DFT results

Compound & Case & Method & Remark & Result \\
\hline
I–Tl pair (neutral atoms, isolated) & lowest-lying state found, measured from the free-atom dissociation limit & scalar-relativistic ωB97M-V & not checked against measurements & interaction energy (0.9 Å apart) 588.6 eV; interaction energy (1 Å apart) 373.4 eV; interaction energy (1.1 Å apart) 239.0 eV \\
Be–Rh pair (neutral atoms, isolated) & lowest-lying state found, measured from the free-atom dissociation limit & scalar-relativistic PBE0 & not checked against measurements & interaction energy (0.4 Å apart) 730.5 eV; interaction energy (0.45 Å apart) 524.5 eV; interaction energy (0.5 Å apart) 385.8 eV; interaction energy (0.6 Å apart) 220.8 eV; interaction energy (0.7 Å apart) 130.8 eV; interaction energy (0.8 Å apart) 77.55 eV \\
V–Ag pair (neutral atoms, isolated) & lowest-lying state found, measured from the free-atom dissociation limit & scalar-relativistic PBE0 & not checked against measurements & interaction energy (0.25 Å apart) 11022.8 eV; interaction energy (0.3 Å apart) 7163.1 eV; interaction energy (0.35 Å apart) 4812.7 eV; interaction energy (0.4 Å apart) 3363.1 eV; interaction energy (0.45 Å apart) 2419.5 eV; interaction energy (0.5 Å apart) 1788.3 eV \\
an isolated pair of neutral F and Al atoms & lowest electronic state found, relative to the separate atoms & scalar-relativistic Hartree-Fock & not checked against measurements & interaction energy (1.4 Å apart) -3.833 eV \\
an isolated pair of neutral Mg and S atoms & lowest electronic state found, relative to the separate atoms & scalar-relativistic Hartree-Fock & not checked against measurements & interaction energy (0.125 Å apart) 9840.7 eV; interaction energy (0.15 Å apart) 7243.2 eV; interaction energy (0.2 Å apart) 4245.4 eV; interaction energy (0.25 Å apart) 2668.6 eV; interaction energy (0.3 Å apart) 1783.8 eV; interaction energy (0.35 Å apart) 1260.9 eV \\
Sb–Re pair (neutral atoms, isolated) & lowest-lying state found, measured from the free-atom dissociation limit & scalar-relativistic CCSD(T) & not checked against measurements & interaction energy (0.45 Å apart) 5779.3 eV; interaction energy (1 Å apart) 298.0 eV \\
As–I pair (neutral atoms, isolated) & lowest-lying state found, measured from the free-atom dissociation limit & scalar-relativistic LDA & not checked against measurements & interaction energy (0.7 Å apart) 848.3 eV; interaction energy (0.8 Å apart) 515.1 eV; interaction energy (0.9 Å apart) 316.2 eV; interaction energy (1 Å apart) 199.9 eV; interaction energy (1.1 Å apart) 130.3 eV; interaction energy (1.2 Å apart) 86.57 eV \\
Mn–Sn pair (neutral atoms, isolated) & lowest-lying state found, measured from the free-atom dissociation limit & scalar-relativistic MP2 & not checked against measurements; less sure, as one determinant describes the pair poorly & interaction energy (0.9 Å apart) 244.7 eV; interaction energy (1.2 Å apart) 70.73 eV \\
Ne–Pt pair (neutral atoms, isolated) & lowest-lying state found, measured from the free-atom dissociation limit & scalar-relativistic CCSD(T) & not checked against measurements; lacks spin-orbit coupling, which matters here & interaction energy (0.9 Å apart) 138.3 eV; interaction energy (1 Å apart) 86.39 eV; interaction energy (1.1 Å apart) 53.50 eV; interaction energy (1.2 Å apart) 32.77 eV; interaction energy (1.3 Å apart) 19.91 eV; interaction energy (1.4 Å apart) 12.06 eV \\
Ne–Ir pair (neutral atoms, isolated) & lowest-lying state found, measured from the free-atom dissociation limit & scalar-relativistic PBE0 & not checked against measurements; lacks spin-orbit coupling, which matters here & interaction energy (1.5 Å apart) 8.178 eV; interaction energy (1.6 Å apart) 5.234 eV; interaction energy (1.8 Å apart) 2.518 eV; interaction energy (2 Å apart) 1.262 eV; interaction energy (2.2 Å apart) 0.619 eV; interaction energy (2.4 Å apart) 0.301 eV \\
an isolated pair of neutral Na and K atoms & lowest electronic state found, relative to the separate atoms & scalar-relativistic ωB97M-V & not checked against measurements & interaction energy (0.9 Å apart) 85.10 eV; interaction energy (1 Å apart) 60.62 eV; interaction energy (1.1 Å apart) 43.27 eV; interaction energy (1.2 Å apart) 30.39 eV; interaction energy (1.3 Å apart) 21.03 eV; interaction energy (1.4 Å apart) 14.45 eV \\
an isolated pair of neutral C and Na atoms & lowest electronic state found, relative to the separate atoms & scalar-relativistic ωB97M-V & not checked against measurements & interaction energy (0.07 Å apart) 8667.8 eV; interaction energy (0.1 Å apart) 5173.3 eV; interaction energy (0.125 Å apart) 3633.6 eV; interaction energy (0.15 Å apart) 2671.5 eV; interaction energy (0.2 Å apart) 1600.0 eV; interaction energy (0.25 Å apart) 1063.1 eV \\
an isolated pair of neutral Xe and Lu atoms & lowest electronic state found, relative to the separate atoms & scalar-relativistic Hartree-Fock & not checked against measurements & interaction energy (1.5 Å apart) 51.20 eV; interaction energy (1.6 Å apart) 37.21 eV; interaction energy (1.8 Å apart) 19.71 eV; interaction energy (2 Å apart) 10.51 eV; interaction energy (2.2 Å apart) 5.733 eV; interaction energy (2.4 Å apart) 3.253 eV \\
an isolated pair of neutral He and Mg atoms & lowest electronic state found, relative to the separate atoms & scalar-relativistic Hartree-Fock & not checked against measurements & interaction energy (3.25 Å apart) 0.067 eV \\
H–Ag pair (neutral atoms, isolated) & lowest-lying state found, measured from the free-atom dissociation limit & scalar-relativistic Hartree-Fock & not checked against measurements & interaction energy (0.05 Å apart) 8840.1 eV; interaction energy (0.07 Å apart) 5522.1 eV; interaction energy (0.1 Å apart) 3214.0 eV; interaction energy (0.125 Å apart) 2220.1 eV; interaction energy (0.15 Å apart) 1611.0 eV; interaction energy (0.2 Å apart) 948.8 eV \\
an isolated pair of neutral Ne and Re atoms & lowest electronic state found, relative to the separate atoms & scalar-relativistic PBE0 & not checked against measurements; lacks spin-orbit coupling, which matters here & interaction energy (0.9 Å apart) 124.7 eV; interaction energy (1 Å apart) 80.11 eV; interaction energy (1.1 Å apart) 52.04 eV; interaction energy (1.2 Å apart) 34.17 eV; interaction energy (1.3 Å apart) 22.08 eV; interaction energy (1.4 Å apart) 14.51 eV \\
Mg–Cs pair (neutral atoms, isolated) & lowest-lying state found, measured from the free-atom dissociation limit & scalar-relativistic PBE0 & not checked against measurements & interaction energy (3 Å apart) 0.687 eV; interaction energy (3.25 Å apart) 0.293 eV; interaction energy (3.5 Å apart) 0.057 eV; interaction energy (3.75 Å apart) -0.069 eV \\
an isolated pair of neutral Zn and W atoms & lowest electronic state found, relative to the separate atoms & scalar-relativistic r2SCAN & not checked against measurements & interaction energy (0.8 Å apart) 435.3 eV; interaction energy (0.9 Å apart) 260.6 eV \\
As–Sb pair (neutral atoms, isolated) & lowest-lying state found, measured from the free-atom dissociation limit & scalar-relativistic r2SCAN & not checked against measurements & interaction energy (2.2 Å apart) -3.102 eV \\
an isolated pair of neutral F and Bi atoms & lowest electronic state found, relative to the separate atoms & scalar-relativistic LDA & not checked against measurements; lacks spin-orbit coupling, which matters here & interaction energy (0.9 Å apart) 145.5 eV; interaction energy (1 Å apart) 90.52 eV; interaction energy (1.1 Å apart) 54.29 eV; interaction energy (1.2 Å apart) 31.14 eV; interaction energy (1.3 Å apart) 16.54 eV; interaction energy (1.4 Å apart) 7.455 eV \\
an isolated pair of neutral Sn and Hg atoms & lowest electronic state found, relative to the separate atoms & scalar-relativistic CCSD(T) & not checked against measurements & interaction energy (1.5 Å apart) 39.70 eV; interaction energy (1.6 Å apart) 25.78 eV; interaction energy (1.8 Å apart) 10.68 eV; interaction energy (2 Å apart) 4.144 eV; interaction energy (2.2 Å apart) 1.324 eV; interaction energy (2.4 Å apart) 0.154 eV \\
an isolated pair of neutral Ar and Sb atoms & lowest electronic state found, relative to the separate atoms & scalar-relativistic CCSD(T) & not checked against measurements & interaction energy (2.6 Å apart) 1.234 eV; interaction energy (2.8 Å apart) 0.689 eV; interaction energy (3 Å apart) 0.373 eV; interaction energy (3.25 Å apart) 0.161 eV; interaction energy (3.5 Å apart) 0.060 eV; interaction energy (3.75 Å apart) 0.015 eV \\
Ge–Sr pair (neutral atoms, isolated) & lowest-lying state found, measured from the free-atom dissociation limit & scalar-relativistic ωB97M-V & not checked against measurements & interaction energy (1.3 Å apart) 45.29 eV; interaction energy (1.4 Å apart) 30.67 eV; interaction energy (1.5 Å apart) 20.87 eV; interaction energy (1.6 Å apart) 14.27 eV; interaction energy (1.8 Å apart) 6.731 eV; interaction energy (2 Å apart) 3.189 eV \\
an isolated pair of neutral P and Cs atoms & lowest electronic state found, relative to the separate atoms & scalar-relativistic r2SCAN & not checked against measurements & interaction energy (2 Å apart) 2.347 eV; interaction energy (2.2 Å apart) 0.736 eV; interaction energy (2.4 Å apart) -0.085 eV; interaction energy (2.6 Å apart) -0.865 eV \\
B–Te pair (neutral atoms, isolated) & lowest-lying state found, measured from the free-atom dissociation limit & scalar-relativistic CCSD(T) & not checked against measurements & interaction energy (0.45 Å apart) 774.3 eV; interaction energy (0.5 Å apart) 583.4 eV; interaction energy (0.6 Å apart) 337.4 eV; interaction energy (0.7 Å apart) 201.9 eV; interaction energy (0.8 Å apart) 126.0 eV; interaction energy (0.9 Å apart) 81.23 eV \\
an isolated pair of neutral Si and As atoms & lowest electronic state found, relative to the separate atoms & scalar-relativistic Hartree-Fock & not checked against measurements & interaction energy (1.1 Å apart) 52.13 eV; interaction energy (1.2 Å apart) 35.01 eV; interaction energy (1.3 Å apart) 23.01 eV; interaction energy (1.4 Å apart) 14.56 eV; interaction energy (1.5 Å apart) 8.710 eV; interaction energy (1.6 Å apart) 4.780 eV \\
Kr–Ba pair (neutral atoms, isolated) & lowest-lying state found, measured from the free-atom dissociation limit & scalar-relativistic CCSD(T) & not checked against measurements & interaction energy (2.6 Å apart) 1.539 eV; interaction energy (2.8 Å apart) 0.835 eV; interaction energy (3 Å apart) 0.480 eV; interaction energy (3.25 Å apart) 0.269 eV; interaction energy (3.5 Å apart) 0.168 eV; interaction energy (3.75 Å apart) 0.109 eV \\
Cs–Ta pair (neutral atoms, isolated) & lowest-lying state found, measured from the free-atom dissociation limit & scalar-relativistic r2SCAN & not checked against measurements; lacks spin-orbit coupling, which matters here & interaction energy (1.2 Å apart) 138.5 eV; interaction energy (1.3 Å apart) 94.16 eV; interaction energy (1.4 Å apart) 63.88 eV; interaction energy (1.5 Å apart) 43.00 eV; interaction energy (1.6 Å apart) 28.95 eV; interaction energy (1.8 Å apart) 12.89 eV \\
Sc–As pair (neutral atoms, isolated) & lowest-lying state found, measured from the free-atom dissociation limit & scalar-relativistic r2SCAN & not checked against measurements & interaction energy (0.6 Å apart) 676.5 eV; interaction energy (0.7 Å apart) 408.7 eV; interaction energy (0.8 Å apart) 261.2 eV; interaction energy (0.9 Å apart) 169.6 eV; interaction energy (1 Å apart) 109.8 eV; interaction energy (1.1 Å apart) 70.82 eV \\
Ne–Y pair (neutral atoms, isolated) & lowest-lying state found, measured from the free-atom dissociation limit & scalar-relativistic ωB97M-V & not checked against measurements & interaction energy (0.2 Å apart) 7486.0 eV; interaction energy (0.25 Å apart) 4701.8 eV; interaction energy (0.3 Å apart) 3077.9 eV; interaction energy (0.35 Å apart) 2097.0 eV; interaction energy (0.4 Å apart) 1485.3 eV; interaction energy (0.45 Å apart) 1088.8 eV \\
an isolated pair of neutral O and Rb atoms & lowest electronic state found, relative to the separate atoms & scalar-relativistic Hartree-Fock & not checked against measurements & interaction energy (0.45 Å apart) 853.2 eV; interaction energy (0.5 Å apart) 635.4 eV; interaction energy (0.6 Å apart) 372.7 eV; interaction energy (0.7 Å apart) 222.8 eV; interaction energy (0.8 Å apart) 131.6 eV; interaction energy (0.9 Å apart) 77.68 eV \\
an isolated pair of neutral Ca and Pb atoms & lowest electronic state found, relative to the separate atoms & scalar-relativistic PBE0 & not checked against measurements; lacks spin-orbit coupling, which matters here & interaction energy (1.6 Å apart) 20.67 eV; interaction energy (1.8 Å apart) 10.07 eV; interaction energy (2 Å apart) 4.848 eV; interaction energy (2.2 Å apart) 2.037 eV; interaction energy (2.4 Å apart) 0.190 eV; interaction energy (2.6 Å apart) -0.763 eV \\